{"compound": "HfAl2O5 with an amorphous structure", "system": "reaction Hf-O + H2 → Hf-H + H-O of one molecule with one Hf-O bond, in the transition-state structure for one 1.93 Å bond of the attacked HfO7 unit, selected for a low-energy TS, the leaving O bridging 2 Hf at an angle of 150°", "method": "r²SCAN+rVV10", "remark": "a learned potential made the glass; the attacked bond doesn't fully break", "Hf–O distance (attacked atom to leaving atom) [angstrom]": 2.11, "Hf(attacked)–H(attacking, from the molecule) distance [angstrom]": 1.93, "H···H distance (attacking atom of the molecule to transferred atom) [angstrom]": 1.24, "O(leaving)–H(transferred) distance [angstrom]": 1.07}
{"compound": "amorphous Hf2Si2O5N2", "system": "reaction Hf-O + NH3 → Hf-NH2 + H-O of one molecule with one Hf-O bond, at one 2.33 Å bond picked as typical, with the attacked Hf bonded to 5 O and 2 N, and the leaving O to 1 Si and 2 Hf at angles of 87° and 108° to the bond, in the product", "method": "r²SCAN+rVV10", "remark": "a learned potential made the glass; other bonds change too; the attacked bond doesn't fully break", "Hf–O distance (attacked atom to leaving atom) [angstrom]": 2.79, "r(Hf_attacked–N_molecule) [angstrom]": 2.31, "N–H distance (N from the molecule, H the transferred atom) [angstrom]": 2.58, "O(leaving)–H(transferred) distance [angstrom]": 0.97}